We ran r2SCAN on a neutral Ba vacancy (site 1 of 2) in Ba3As2P [P-62m] (36-atom cell) and found that its mean outward shift of the defect site's first shell of neighbours is 0.131 Å and its largest shift of a host atom is 0.205 Å.
We ran HSE06 on a neutral O-site vacancy (V_O) (site 1 of 4) in HfTiGe2O8 [Imm2] (24-site supercell) and found that its mean outward shift of the defect site's first shell of neighbours is 0.013 Å and its largest shift of a host atom is 0.279 Å.
We ran r2SCAN on neutral Al on the Mg site (Al_Mg) in MgRh2Al [P4/mmm] (32-site supercell) and found that its mean outward shift of the defect site's first shell of neighbours is -0.025 Å and its largest shift of a host atom is 0.052 Å.
We ran r2SCAN on a neutral N-site vacancy (V_N) (site 2 of 4) in Ga2AlN2As [Pm] (24-site supercell) and found that its mean outward shift of the defect site's first shell of neighbours is 0.030 Å and its largest shift of a host atom is 0.541 Å.
We ran r2SCAN on a neutral In-site vacancy (V_In) in MgZr4InC2 [P-6m2] (32-site supercell) and found that its mean outward shift of the defect site's first shell of neighbours is 0.001 Å and its largest shift of a host atom is 0.033 Å.
We ran r2SCAN on a neutral Pt-on-Al antisite (site 3 of 3) in Pt2Ni3Al5 [P4/mmm] (40-atom cell) and found that its mean outward shift of the defect site's first shell of neighbours is 0.037 Å and its largest shift of a host atom is 0.105 Å.
We ran PBEsol on a neutral Ni-site vacancy (V_Ni) in CrPtPdNi [F222] (32-site supercell) and found that its mean outward shift of the defect site's first shell of neighbours is -0.015 Å and its largest shift of a host atom is 0.042 Å.
When neutral Pd on the Nb site (Pd_Nb) (8-fold site) in Nb8Pd [I4/mmm] (27-site supercell) is calculated with r2SCAN, the mean outward shift of the defect site's first shell of neighbours is 0.006 Å and the largest shift of a host atom is 0.082 Å.
We ran r2SCAN on a neutral Y-site vacancy (V_Y) in Mg3Y3Au2Ga [P-62m] (27-site supercell) and found that its mean outward shift of the defect site's first shell of neighbours is -0.054 Å and its largest shift of a host atom is 0.445 Å.
When a neutral Cl-site vacancy (V_Cl) in double perovskite dicesium sodium yttrium hexachloride (30-site supercell) is calculated with PBEsol, the mean outward shift of the defect site's first shell of neighbours is -0.097 Å and the largest shift of a host atom is 0.138 Å.
When a neutral Ag-site vacancy (V_Ag) (14-fold site) in Mg4Ag3Ge [R-3m] (32-site supercell) is calculated with r2SCAN, the mean outward shift of the defect site's first shell of neighbours is -0.027 Å and the largest shift of a host atom is 0.162 Å.
When a neutral Cu-on-Tl antisite in CuTl2PbN6O12 [Fmmm] (44-atom cell) is calculated with PBEsol, the mean outward shift of the defect site's first shell of neighbours is 0.046 Å and the largest shift of a host atom is 0.538 Å.